Calculated properties

crystal; symmetry; theory; result
monoclinic Ba₂F₆ORh; Cc, #9; r²SCAN; "root mean square displacement (RMSD) of Ba along the crystallographic a axis at 298 K 0.095 Å; Ba rms displacement from equilibrium along b, ⟨u_b²⟩^(1/2), at 298 K 0.097 Å; 298 K rms displacement ⟨u_c²⟩^(1/2) of barium atoms 0.087 Å; root mean square displacement (RMSD) of Rh along the crystallographic a axis at 298 K 0.081 Å; Rh rms displacement from equilibrium along b, ⟨u_b²⟩^(1/2), at 298 K 0.084 Å; 298 K rms displacement ⟨u_c²⟩^(1/2) of rhodium atoms 0.066 Å"
tetragonal AgCu₂Se₄Ta; P4̄2m, #111; r²SCAN+rVV10; "298 K rms displacement ⟨u_c²⟩^(1/2) of silver atoms 0.103 Å; rms thermal displacement of Ag atoms normal to the c axis at 298 K 0.171 Å; 298 K rms displacement ⟨u_c²⟩^(1/2) of copper atoms 0.147 Å; rms thermal displacement of Cu atoms normal to the c axis at 298 K 0.118 Å; 298 K rms displacement ⟨u_c²⟩^(1/2) of tantalum atoms 0.094 Å; rms thermal displacement of Ta atoms normal to the c axis at 298 K 0.087 Å"